DFT results

Task: estimate the hybrid DFT (HSE06) result for SnSi4Ge2C (Pm) (-1% biaxial strain in the (001) plane).
Answer: lowest optical phonon at the zone centre (negative if imaginary) 46.43 cm⁻¹

Q: What does DFT-PBEsol give for AcScWO6 (P312)?
A: The elastic constant C13 is 86.51 GPa, the elastic constant C33 is 150.1 GPa, the elastic constant C44 is 53.37 GPa, the Poisson's ratio (Hill average) is 0.328, the longitudinal speed of sound in a polycrystal is 5.258 km/s and the transverse speed of sound in a polycrystal is 2.660 km/s.

Q: What does DFT-PBEsol give for CrRh2 (Immm) (remark: not the ground state; doubtful)?
A: The volume is 12.8 Å³/atom.

Q: What does HSE03 give for Mo2IrSi3 (P4/mmm) (+3% equibiaxial strain in (110))?
A: The density of states within about 0.2 eV of the Fermi level is 0.555 states/eV per atom, the energy relative to the unstrained cell is 19.70 meV/atom and the mean in-plane stress, positive in tension is 7.499 GPa.